We ran r2SCAN on Mg₂PtSi (P6₃/mmc) and found that its electron–phonon coupling constant λ is 0.29, its proportion of the total e-ph coupling strength λ carried by the three lowest-lying branches is 25 %, its SC transition temperature (Tc) is 0.00 K, its anisotropic superconducting transition temperature is 0.00 K, its renormalized Sommerfeld coefficient γ_0(1 + λ_ep) is 2.4 mJ/(K² mol of formula units) and its density of states at the Fermi level for both spins is 0.20 per eV per atom. We ran r²SCAN + SOC on electrons in Cs3CdH5 (I4/mcm) and found that its thermopower at room temperature for a doping level of 1e+18 cm⁻³ is -575 μV K⁻¹, its thermopower at room temperature for a doping level of 1e+19 cm⁻³ is -378 μV K⁻¹, its thermopower at room temperature for a doping level of 1e+20 cm⁻³ is -188 μV K⁻¹ and its thermopower at room temperature for a doping level of 1e+21 cm⁻³ is -51 μV K⁻¹.